First-principles data

PBE+D3(BJ) run on ordered W0.25Mo0.75S2 (Pmm2), -1.5% isotropic strain within the (010) plane finished: longest distance from W to its first shell of neighbours = 2.396 Å, strain normal to the (010) plane = 0.525 %
DFT (r2SCAN) run on gold(I) oxide in the cuprite structure finished: bulk modulus = 115 GPa
PET-OMAD-S (machine-learned potential) run on Li3Zn (Fm-3m) finished: bulk modulus = 25 GPa
DFT-PBE run on ScPd3 (Pm-3m), using the ScAl3 cell parameters finished: density of states within about 0.2 eV of the Fermi level = 0.638 states/eV per atom, mean Fermi velocity = 3.673 10⁵ m/s
MACE-MPA-0 (machine-learned potential) run on smithsonite (ZnCO3) (R-3c), +1.5% biaxial strain in the (0001) plane finished: energy relative to the unstrained cell = 3.442 meV/atom, mean in-plane stress, positive in tension = 3.673 GPa
rev-vdW-DF2 run on Ge2SbAsTe5 (P3m1), +0.75% isotropic strain within the (0001) plane finished: lattice constant a = 4.244 Å, lattice constant c = 16.76 Å, density = 6.223 g/cm³, mean distance to the nearest neighbour = 2.966 Å, shortest distance from As to its first shell of neighbours = 2.878 Å, longest distance from As to its first shell of neighbours = 3.056 Å
DFT (LDA) run on MoSTe (R3m) finished: volume = 20.3 Å³/atom
DFT-PBEsol run on NaKNb2O6 (R3), at 2 gigapascals finished: volume = 12.4 Å³/atom
MACE-MPA-0+D3(BJ) (machine-learned potential) run on sodium thioarsenate (I-43m), using the Na3PS4 cell parameters finished: bulk modulus = 35 GPa
DFT-PBEsol run on manganese (Im-3m) finished: density of states at the Fermi level = 2.137 states/eV per atom, mean Fermi velocity = 3.255 10⁵ m/s
DFT (r2SCAN) run on SnGeSe4 (P-3m1) finished: density of states within about 0.4 eV of the Fermi level = 0.200 states/eV per atom
DFT-PBEsol run on α-Ti (P63/mmc), -1.6% biaxial strain in the (0001) plane finished: density of states within about 0.2 eV of the Fermi level = 1.096 states/eV per atom, mean Fermi velocity = 2.677 10⁵ m/s
MEAM (force field) run on MnFe2Ni3 (Pmmm), +1.5% biaxial strain in the (100) plane, other dimensions held finished: energy relative to the unstrained cell = 6.379 meV/atom, mean in-plane stress, positive in tension = 5.669 GPa
DFT (r2SCAN) run on CdPbSe2 (R-3m) (remark: doubtful: it includes the strain energy of another functional's geometry) finished: formation energy = -0.65 eV/atom
DFT (r2SCAN) run on Ca2BiNbO6 (Amm2) finished: volume = 21.0 Å³/atom
GLLB-SC run on Hf3ZrS8 (C2/m) (remark: doubtful) finished: mean electron effective mass = 0.63 m_e
GW (G0W0@PBE) run on TaVO5 (Pm) finished: computed band gap = 2.03 eV
MACE-MPA-0 (machine-learned potential) run on ordered In1.5Ga0.5O3 (R3), -1% isotropic strain within the (0001) plane finished: energy relative to the unstrained cell = 2.460 meV/atom, mean in-plane stress, positive in tension = -3.218 GPa
DFT-PBE run on ordered Ga0.2Al0.8As (I-4), using the GaAl4P5 cell parameters finished: hole mass (harmonic mean over directions) = 0.246 m_e
hybrid DFT (HSE06) run on molybdenum disulfide, two-dimensional (2D) nanosheet, in-plane uniaxial ε = +1.5%, ⊥ shortest lattice translation finished: ionization energy = 6.39 eV
DFT-PBEsol run on HfRuCoNi (F-43m), on the lattice of TiRuCoNi finished: computed band gap = 0.00 eV
DFT-PBEsol run on PbSi3CGe3 (R3m) finished: density of states within about 0.2 eV of the Fermi level = 0.211 states/eV per atom
MACE-MPA-0 (machine-learned potential) run on LiCaPb2 (F-43m) finished: elastic constant C11 = 26.72 GPa, elastic constant C12 = 38.85 GPa, elastic constant C44 = 8.98 GPa
DFT-PBEsol run on Pt6GeSi2 (P-6), under uniaxial strain of +2% in the [0001] direction finished: density of states within about 0.2 eV of the Fermi level = 0.210 states/eV per atom, energy relative to the unstrained cell = 1.603 meV/atom, uniaxial stress, positive in tension = 1.771 GPa